Computed values

Calculations on La2GeI2 in R-3m with rev-vdW-DF2 (remark: doubtful) yield a hole mass (harmonic mean over directions) of 0.420 m_e.

With HSE03, we obtain for a sheet of Sn4Se3STe4 (biaxial in-plane strain ε = -1%) (remark: doubtful) a work function of 5.69 eV.